- O_N in an amorphous-SiO2 stack between TaN(001) electrodes carrying 4.0×10¹⁴ additional O per cm², depth in electrode 3.5 Å (from interface 2), coordination 6 Ta, sheet density 8.0×10¹³ cm⁻²: LAK (remark: one site in one model; the defect moves or rebonds away from this site) Bader charge on O -1.33 e
- reaction Ir(EtCp)(cod)* → Ir(cyclo[C(CHCH3)CHCHCHCH])(cod)* + H* on Ir(111) precovered with 5.6 NH per nm², 1.61 nm² cell, cod: 1,5-cyclooctadiene: harmonic transition-state theory on RPBE//rev-vdW-DF2 (remark: the layer has a lower arrangement that the search missed; the layer rearranges into a lower form than its reference; the search may have missed a lower arrangement of the layer; may be too fast, as any rise to the separated fragments isn't counted) log10(reaction probability per collision from the gas) at 300 °C, site blocking by the layer ignored -22.2